DFT results

| Crystal | System | Functional | Remark | Result |
|---|---|---|---|---|
| amorphous Ta2O5 film surface with an areal OH density of 4.7/nm² | reaction O-H* + MoCl5 → O-MoCl4* + HCl at a full inhibitor layer of trimethoxy(propyl)silane (bound by Si(nPr)(OMe)3 + H* → SiC5H13O2* + CH4O; 1.6 per nm²), 1.27 nm² supercell, gas pressure 10 Pa | transition-state theory on HSE06-D3(BJ)//r²SCAN+rVV10 | not checked against measurements; one patch of a glass that a learned potential made; the slab has a lower form; with estimated vibrations | log₁₀ of the net reaction rate per surface site (s⁻¹) at 250 °C, side reactions ignored -0.7; log₁₀ of the net reaction rate per surface site (s⁻¹) at 400 °C, side reactions ignored -0.7; log₁₀ of the net reaction rate per surface site (s⁻¹) at 550 °C, side reactions ignored -0.6 |
| bare TiN(100) | SiH3(NSi2H6) adsorbed on a full inhibitor layer of butanethiol (bound by BuSH → C4H9S* + ½ H2; 5.6 per nm²), less one molecule per cell,, 1.78 nm² cell, gas at 10 Pa | transition-state theory on r²SCAN+rVV10 | not checked against measurements; its electronic state is in doubt; the reference layer relaxed to a lower form; with estimated vibrations | lg θeq for molecular adsorption at 250 °C, with no reactions considered -9.2 |
| bare W(110) surface | reaction Al(iBu)3 → Al(iBu)2* + iBu* (Al(iBu)3 = triisobutylaluminium) at a full inhibitor layer of butanethiol (bound by BuSH → C4H9S* + ½ H2; 6.1 per nm²), 1.48 nm² periodic slab model | optB88-vdW//r²SCAN+rVV10 | not checked against measurements; from a constrained structure, not a true saddle | transition-state energy referenced to the reactants at infinite separation 11.00 eV; ETS − EIS, with the adsorbed state as initial state (IS) 11.77 eV; ΔE‡ shift of the TS level by the inhibitor (inhibited − uninhibited, best site on each) 13.56 eV |
| bare Cu(111) surface | reaction Hf(OiPr)4 → C12H27HfO4* + H* (by C-H scission; Hf(OiPr)4 = tetraisopropoxohafnium) at a full inhibitor layer of acetic acid (bound by AcOH → C2H3O2* + ½ H2; 6.7 per nm²), less one molecule per cell,, 1.48 nm² supercell, gas pressure 10 Pa | transition-state theory on optB88-vdW//r²SCAN+rVV10 | not checked against measurements; the inhibitors move aside, over an unknown barrier; with estimated vibrations | Arrhenius Ea of the reaction from the adsorbed state at 250 °C 0.70 eV; log10(k/s⁻¹) from the adsorbed state at 250 °C 5.8; log10 of the reverse rate constant in s⁻¹ at 250 °C 6.8; lg of the reactive collision probability at the surface at 250 °C -4.3 |
| amorphous MoO3 with 4.1 OH per nm² (a model of molybdenum's native oxide), carrying the product of O-H* + Ru(acac)2(CO)2 → O-Ru(acac)(CO)2* + Hacac | H2 adsorbed, 1.46 nm² periodic slab model | transition-state theory on rev-vdW-DF2//r²SCAN+rVV10 | not checked against measurements; one patch of a glass that a learned potential made; the precursor's own reaction is doubtful | lg(k_des/s⁻¹), molecular desorption, T = 250 °C 13.0; lg(k_des/s⁻¹), molecular desorption, T = 350 °C 12.9; lg(k_des/s⁻¹), molecular desorption, T = 450 °C 12.8 |
| amorphous Al2O3 with 7.2 OH per nm², carrying the product of O-H* + MoOF4 → O-MoOF3* + HF | reaction MoOF3* + H2 → MoHF3(OH)*, 1.11 nm² periodic slab model | rev-vdW-DF2//r²SCAN+rVV10 | not checked against measurements; a lower path may exist; one patch of a glass that a learned potential made; the slab has a lower form | ETS − EIS, with the adsorbed state as initial state (IS) 2.11 eV; transition-state energy referenced to the reactants at infinite separation 2.03 eV |
| TiN(111) bearing a full monolayer of O on the next N sites, one third of them capped with H, vs. amorphous SiO2 at 4.1 OH/nm² | initial uptake of (1,3-cyclohexadiene)(p-cymene)ruthenium with no inhibitor, precursor pressure at the surface 10 Pa | transition-state theory on optB88-vdW//r²SCAN+rVV10 (no better than guessing on published processes) | r2SCAN+rVV10 missed its lab check on sticking probabilities; first steps on ideal surfaces, not a film's selectivity; one patch of a glass that a learned potential made; the limits are for a further step that takes 1 s or no time; the slab has a lower form; this approach missed its lab check on selectivity; uptake on SiO2 may be too low | lower-bound estimate of the decadic logarithm of the uptake-rate ratio of oxidised TiN to SiO2 at 150 °C -7.3; lower-bound estimate of the decadic logarithm of the uptake-rate ratio of oxidised TiN to SiO2 at 250 °C -8.2; lower-bound estimate of the decadic logarithm of the uptake-rate ratio of oxidised TiN to SiO2 at 350 °C -7.2; upper limit of the common logarithm of the ratio of the uptake rate on oxidized TiN to that on SiO2 at 150 °C 4.1; upper limit of the common logarithm of the ratio of the uptake rate on oxidized TiN to that on SiO2 at 250 °C 5.5; upper limit of the common logarithm of the ratio of the uptake rate on oxidized TiN to that on SiO2 at 350 °C 6.4 |
| θ-TaN(0001), with a full layer of NH in the places of the next N | reaction N-H* + Hf(NMe2)4 → N-Hf(NMe2)3* + HNMe2 (Hf(NMe2)4 = tetrakis(dimethylamido)hafnium), 0.89 nm² periodic slab model | optB88-vdW//r²SCAN+rVV10 | not checked against measurements; its electronic state is in doubt | overall reaction energy, separated reactants to separated products -0.91 eV; net reaction energy with reactants and products at infinite separation and the surface annealed -1.19 eV |